DFT results

compound; symmetry; case; theory; remark; result
BOF → BF + O (gas phase); -; -; r2SCAN-D4//ωB97X-D3(BJ); not checked against measurements; bond dissociation energy D_0 7.61 eV
wurtzite AlN; P63mc; P on N's site, charge 0, atom: N with 4 Al at 1.90 to 1.91 Å, 4.9 Å from the defect; PBEsol ΔSCF on r2SCAN geometries; such values missed their lab check; N 1s binding energy shift with respect to the pristine bulk 0.16 eV
gas-phase ion-pair formation e⁻ + SnMe3(tBu) → SnMe3⁻ + tBu⁺ + e⁻; -; -; PBE0-D3(BJ)//ωB97X-D3(BJ); not checked against measurements; thermodynamic threshold energy at 0 K 7.69 eV
monoclinic hafnium(IV) oxide; -; Li_i defect, spin magnetic moments of 0 and 1 μB in charge states +1 and 0, respectively; r²SCAN; one charge is never the lowest (negative U); "ΔQ in the one-dimensional configuration coordinate diagram (+1/0) 2.00 amu^½ Å; peak atomic displacement for the +1/0 charge-state pair 0.17 Å"
BaAl2; Fd-3m, No. 227; r2SCAN lattice parameters and atomic positions; r²SCAN; -; "areal ballistic conductance for transport normal to the (001) plane 0.495 ×10¹⁵ S/m²; areal ballistic conductance for transport normal to the (110) plane 0.505 ×10¹⁵ S/m²; areal ballistic conductance for transport normal to the (111) plane 0.506 ×10¹⁵ S/m²"
Al(acac)Cl adsorbed on Al/Ni-terminated NiAl(110); -; acac: acetylacetonate; rev-vdW-DF2; -; "net atoms-in-molecules (AIM) charge of the adsorbate 0.46 e; ΔWF on adsorption, 0.94 nm² per adsorbate -0.81 eV; highest adsorbate normal-mode frequency (harmonic approximation) 3117 1/cm"
amorphous SiO2; -; reaction Si-O + HF → Si-F + H-O of one molecule with one Si-O bond, at one 1.65 Å bond picked for a low product, with the attacked Si bonded to 4 O, and the leaving O to 2 Si at an angle of 157° to the bond; rev-vdW-DF2 on r2SCAN+rVV10 geometries; "barely checked against measurements; a learned potential made the glass; probably about 0.2 eV too low, to judge by coupled cluster on molecules"; "relative TS energy ΔETS (w.r.t. the gas-phase reactant and guest-free glass) 0.71 eV; barrier to reaction from the molecule's energetically most favourable state beside the bond 0.91 eV"
amorphous Si3N4 surface with 4.3 NH2 nm⁻² and 4.3 NH nm⁻²; -; reaction NH2* + triazole → C2H2N3* + NH3 (triazole = 1,2,4-triazole), surface cell area 1.16 nm², p = 10 Pa; transition-state theory on HSE06-D3(BJ)//r2SCAN+rVV10; "r2SCAN+rVV10 missed its lab check on sticking probabilities; a lower path may exist; its edge-sharing tetrahedra may be unusually reactive; one patch of a glass that a learned potential made; the slab has a lower form"; "log10 of the site-normalised net rate (s⁻¹) at 150 °C, parallel reactions not considered -5.5; log10 of the site-normalised net rate (s⁻¹) at 250 °C, parallel reactions not considered -4.5; log10 of the site-normalised net rate (s⁻¹) at 350 °C, parallel reactions not considered -3.9; log10 of the site-normalised net rate (s⁻¹) at 450 °C, parallel reactions not considered -3.4"
clean Mo(110); -; "reaction Mo(C6H6)2 → C12H11Mo* + H* (by C-H scission) at a full inhibitor layer of (dimethylamino)trimethylsilane (bound by SiMe3(NMe2) → SiC5H14N* + ½ H2; 2.0 per nm²), less one molecule per cell,, surface cell area 1.54 nm², p = 10 Pa"; transition-state theory on rev-vdW-DF2//r2SCAN+rVV10; "not checked against measurements; a structure isn't fully relaxed; with estimated vibrations"; log10 γ (γ = reaction probability per collision) at 250 °C 0.0
amorphous mixed oxide of indium, gallium and zinc in the atomic proportions 4:1:1; -; "In atom (bonded to 4 O; to 6 O without the defect; 2.98 Å from the defect) at an O vacancy holding two H (charge 0; as two H on metals; the missing O was bonded to 3 In and 1 Zn; nearest metals In at 2.1 Å, In at 2.1 Å, In at 2.1 Å, In at 3.3 Å and In at 3.8 Å)"; r²SCAN; "not checked against measurements; a learned potential made the glass; includes a lasting rearrangement of the glass; with the core hole its sign may differ"; "initial-state contribution to the In 1s binding energy shift from the average over In atoms in the defect-free film 0.30 eV; initial-state In 1s core-level binding energy shift relative to the same atom in the defect-free structure 0.15 eV"
three-step thermal ALD of Ir on the Ir(211) surface with sequential Ir(CH2CHCH2)3, O2 and H2 exposures; -; doses: 10 Pa for 2 s then 100 Pa for 10 s then 100 Pa for 10 s, with 5 s purges; a mean-field microkinetic model on optB88-vdW//rev-vdW-DF2 (worse than guessing on published processes); "this model missed its lab check; every site acts as a step edge in the model; the precursor already loosens a ligand as it lands; the model has no sink for the precursor's carbon, so any that stays limits growth; the window has gaps; near this end, growth that counts as self-limited may still rise with the dose"; ALD window start temperature (temperature scan 50 to 400 °C) 75 °C
non-crystalline SiC hydrogenated to 42 at.% H (cell formula Si40C44H60); -; one H2O molecule, one supercell's bottleneck, ring window of 9 Si + 9 C atoms, centered 1.56 Å from the nearest atom of the guest-free host, minimum contact distance d(H–H) = 1.46 Å; transition-state theory on r2SCAN+rVV10; "not checked against measurements; the glass is a bond-switching model; a lower path may be missing; uncertain by an order of magnitude or more; a real film may be far more permeable"; "log10 permeability coefficient (mol m⁻¹ s⁻¹ Pa⁻¹) for that cell at 200 °C, dilute gas -27.7; log10 permeability coefficient (mol m⁻¹ s⁻¹ Pa⁻¹) for that cell at 400 °C, dilute gas -24.1"
perovskite CaHfO3; -; (110) film at 0% biaxial strain, space group P-1, pseudocubic axes a ≤ b; LDA; the same calculation in PBEsol on the r2SCAN+rVV10 structure missed its lab check; "ε∞ along a 4.42; b-axis optical permittivity 4.50; clamped-ion dielectric constant in the c direction 4.50"
Si–O bond cleavage in Si(OSiH3)2(OH)-OSiH3 (a cluster model of SiO2) by HF2⁻ in aqueous solution; -; with 3 extra explicit water molecules and 1 M etchant, via an associative route; ωB97M-V/SMD//B3LYP-D4; this method missed its lab check; "ΔE_elec of the reactant complex vs. separated reactants -47.5 kJ/mol; electronic energy change from the isolated reactants to the first TS (silicon–fluorine bond formation and 2 hydrogen transfers) -29.0 kJ/mol; Eel(INT1, adduct) − Eel(separated reactants) -48.0 kJ/mol; ΔE_elec of the H-transfer transition state TS2 vs. separated reactants -39.5 kJ/mol; electronic energy of the addition intermediate Int2 relative to the separated-reactant asymptote -41.3 kJ/mol; electronic energy ΔE of the third TS (rupture of the Si–O bond) measured from the isolated reactants -34.8 kJ/mol"
*MoI2 → *MoI + *I on Mo3Si(110) (Si-terminated); -; -; harmonic transition-state theory on r2SCAN+rVV10//rev-vdW-DF2; the same calculation in rev-vdW-DF2 missed its lab check on barriers; "log10 kf(200 °C) in s⁻¹ 6.9; log10 kf(300 °C) in s⁻¹ 7.9; log10 kf(400 °C) in s⁻¹ 8.6; base-10 logarithm of the per-site reverse rate constant in s⁻¹ at 300 °C and unit coverages 11.9"
atomic O on the Al-terminated θ-CuAl2(001) surface; -; 1.4 oxygen atoms per square nanometre, energetically most favourable site; BEEF-vdW on rescaled rev-vdW-DF2 geometries; the same calculation in rev-vdW-DF2 missed its lab check on pure metals; formation energy of adsorbed O from H2O(g) with H2(g) as by-product (negative means exothermic) -2.02 eV
borophosphosilicate glass with three B and two P to 14 Si (modelled as Si28B6P4O75); -; reaction B-O + HCl → B-Cl + H-O of one molecule with one B-O bond, at one 1.37 Å bond picked for a low transition state, with the attacked B bonded to 3 O, and the leaving O to 1 B and 1 Si at an angle of 127° to the bond; r2SCAN+rVV10; "the glass is a bond-switching model; the attacked bond doesn't fully break"; "calculated supercell bandgap at the Γ point in the transition state 5.45 eV; calculated band gap Eg of the simulation cell (Γ point, product) 5.45 eV"
cobalt metal; Fm-3m, No. 225; substitutional Mn-Mn pair on Co sites, 108-site supercell, 2.60 Å apart, on lattice sites 2.48 Å apart, sharing 4 host neighbours, parallel moments; r²SCAN; -; "change in relaxation volume upon pair formation 0.2 Å³; maximum displacement d_max of the host atoms 0.06 Å; net Bader charge of manganese 0.47 e; nearest Mn–Co separation 2.49 Å; offset Δr(Mn) from the lattice site 0.06 Å"
a shorted capacitor of wurtzite AlN (0001) between Al(111) electrodes; -; 8 cation planes thick, fcc Al strained to fit the film, abrupt single-domain model, polarized from bottom to top, with one N moved from the film's outermost layer into the electrode at the top interface, one per 58 Å², neutral cell; LDA on r2SCAN+rVV10 geometries; "not checked against measurements; an electrode reconstructed"; E(N moved into electrode) − E(N on its original site) 3.29 eV
the gas-phase reaction SbH3 + HF → SbH2F + H2; -; -; transition-state theory on ωB97M-V//PBE0-D3(BJ); "not checked against measurements; the barrier from the reactants' complex may be much higher"; "lg(k′/s⁻¹) at 200 °C and 100 Pa coreactant partial pressure, pseudo-first-order -12.0; lg(k′/s⁻¹) at 300 °C and 100 Pa coreactant partial pressure, pseudo-first-order -9.2; lg(k′/s⁻¹) at 400 °C and 100 Pa coreactant partial pressure, pseudo-first-order -7.2"
clean Ru(0001); -; "MoO2Cl2 adsorbed on a full inhibitor layer of acetylacetone (enol) (bound by Hacac → C5H7O2* + ½ H2; 2.5 per nm²), less one molecule per cell,, surface cell area 1.57 nm², p = 10 Pa"; transition-state theory on rev-vdW-DF2//r2SCAN+rVV10; "not checked against measurements; with estimated vibrations"; log10(θ) at adsorption-desorption equilibrium for the intact molecule, 400 °C, reactions ignored 0.0
hydrogen-terminated silicon (110) with one Si-H bond per top-layer atom; -; etch step (*Si)(*SiH)2SiH + CF2(g) → (*SiH)2SiH-CF2-*Si (CF2 inserting into the Si-Si back bond), A_cell = 1.25 nm²; r2SCAN+rVV10; its k-points omit Γ, so the gap may be too wide; "highest occupied level of the slab relative to the vacuum level before reaction -5.31 eV; energy of the lowest unoccupied state of the initial slab, referenced to vacuum -3.23 eV"
gaseous Zn(NH2)(NMe2); -; -; PBE0-D3(BJ); -; "closest Zn-N separation between the central atom and its ligands 1.791 Å; maximum Zn-N distance between the central atom and its ligands 1.797 Å; IAO partial charge of the central Zn atom 1.34 e; q_Bader(Zn), central atom 1.06 e"
N on O's site in amorphous InGaZnO4 of low density (5.24 g/cm³); -; at an O site originally bonded to Ga at 1.82 Å, In at 2.15 Å, In at 2.19 Å; DD-PBE0; "a learned potential made the glass; not checked against measurements, and a related check on crystals missed; a single hole may be bound too weakly; one site in one model"; "(1+/0) defect level below the bottom of the conduction band 2.02 eV; (0/1−) defect level below the bottom of the conduction band 0.87 eV; (1+/0) defect level above the top of the valence band 1.79 eV; (0/1−) defect level above the top of the valence band 2.94 eV"